{"formula": "Mg2LaAs2", "sg": "P-3m1", "case": "La-site K, sublattice concentration 1/9", "xc": "r²SCAN", "DOS within ~0.4 eV of EF [states/eV per atom]": 0.305}
{"formula": "Heusler ZrNi2In", "sg": "Fm-3m", "case": "Ti substituting for Zr, 1 in 8", "xc": "PBEsol", "DOS within ~0.4 eV of EF [states/eV per atom]": 0.734}
{"formula": "Ba3RuSb2O6", "sg": "P-3m1", "xc": "SCAN", "DOS within ~0.4 eV of EF [states/eV per atom]": 0.290}
{"formula": "CaMgCu", "sg": "P31m", "case": "Au substituting for Cu (next to 3 Ca and 6 Mg), 1 in 18", "xc": "SCAN+rVV10", "DOS within ~0.4 eV of EF [states/eV per atom]": 0.568}
{"formula": "In2S (indium(I) sulfide)", "sg": "R-3m", "case": "neutral interstitial In, 24 atoms per supercell", "xc": "LDA", "DOS within ~0.4 eV of EF [states/eV per atom]": 0.318}
{"formula": "Fe6CSi2", "sg": "P-62m", "xc": "r2SCAN+rVV10", "DOS within ~0.4 eV of EF [states/eV per atom]": 0.431, "spin polarization P close to the Fermi level [%]": -59.15, "maximum site-projected spin moment [μ_B]": 2.418}
{"formula": "Pt2In3", "sg": "P-3m1", "xc": "PBEsol+SOC", "DOS within ~0.4 eV of EF [states/eV per atom]": 0.249}
{"formula": "Ta5GaB2", "sg": "Fmmm", "case": "B-site N, sublattice concentration 1/8", "xc": "rev-vdW-DF2", "DOS within ~0.4 eV of EF [states/eV per atom]": 0.430}
{"formula": "Y3Si2", "sg": "P4/mbm", "case": "neutral He interstitial defect, 30 atoms per supercell", "xc": "r2SCAN+rVV10", "DOS within ~0.4 eV of EF [states/eV per atom]": 0.751}
{"formula": "Ti2S3 (titanium sesquisulfide)", "sg": "R-3", "case": "S-site Sb, sublattice concentration 1/18", "xc": "PBEsol", "DOS within ~0.4 eV of EF [states/eV per atom]": 0.603}
{"formula": "BaIrGa2", "sg": "P6_3/mmc", "xc": "optB88-vdW", "DOS within ~0.4 eV of EF [states/eV per atom]": 0.694}
{"formula": "ordered Ti2CS0.5Se0.5", "sg": "P-6m2", "case": "S-site Cl, sublattice concentration 1/4", "xc": "PBEsol", "DOS within ~0.4 eV of EF [states/eV per atom]": 0.343}
{"formula": "Ca2Zn3Ga4Sn", "sg": "C222", "case": "Cd substituting for Zn (8-fold site), 1 in 9", "xc": "BEEF-vdW", "DOS within ~0.4 eV of EF [states/eV per atom]": 0.269}
{"formula": "Ba3Ti2O6", "sg": "I4/mmm", "xc": "HSE06", "DOS within ~0.4 eV of EF [states/eV per atom]": 0.226}
{"formula": "WRh2Al", "sg": "P4/mmm", "case": "neutral Rh vacancy defect, 32 atoms per supercell", "xc": "r²SCAN", "DOS within ~0.4 eV of EF [states/eV per atom]": 0.397}
{"formula": "LaY2Pd9", "sg": "P4/mmm", "case": "Y-site Lu, sublattice concentration 1/4", "xc": "r2SCAN+SOC", "DOS within ~0.4 eV of EF [states/eV per atom]": 0.422}
{"formula": "Ba5Sb3", "sg": "P63/mcm", "xc": "HSE06", "DOS within ~0.4 eV of EF [states/eV per atom]": 0.306}
{"formula": "rhombohedral Mn5Al8", "xc": "GAM", "DOS within ~0.4 eV of EF [states/eV per atom]": 0.552, "spin polarization P close to the Fermi level [%]": -30.24, "maximum site-projected spin moment [μ_B]": 3.346}
{"formula": "AlFe19Si12", "sg": "Amm2", "xc": "PBEsol", "DOS within ~0.4 eV of EF [states/eV per atom]": 0.843, "spin polarization P close to the Fermi level [%]": -29.26, "maximum site-projected spin moment [μ_B]": 1.773}
{"formula": "Sc6AlSn", "sg": "P4/mmm", "case": "neutral Al on the Sc site (next to 8 Sc and 4 Sn), 32 atoms per supercell", "xc": "r²SCAN", "DOS within ~0.4 eV of EF [states/eV per atom]": 1.304}
{"formula": "Zr2NbRh", "sg": "P4/mmm", "case": "Rh-site Ni, sublattice concentration 1/8", "xc": "r²SCAN", "DOS within ~0.4 eV of EF [states/eV per atom]": 0.935}
{"formula": "Co8Pt", "sg": "I4/mmm", "case": "neutral O interstitial, 27-atom cell", "xc": "PBEsol", "DOS within ~0.4 eV of EF [states/eV per atom]": 1.093, "spin polarization P close to the Fermi level [%]": -52.11, "net spin magnetisation per cell [μ_B]": 40.91, "maximum site-projected spin moment [μ_B]": 1.747}
{"formula": "CuHf2Bi3", "sg": "P-4m2", "case": "Cu-site Hg, sublattice concentration 1/4", "xc": "r²SCAN", "DOS within ~0.4 eV of EF [states/eV per atom]": 0.524}
{"formula": "Ti4W4C5", "sg": "R3m", "case": "C-site B (site 2 of 3), sublattice concentration 1/10", "xc": "r2SCAN+D3(BJ)", "DOS within ~0.4 eV of EF [states/eV per atom]": 0.422}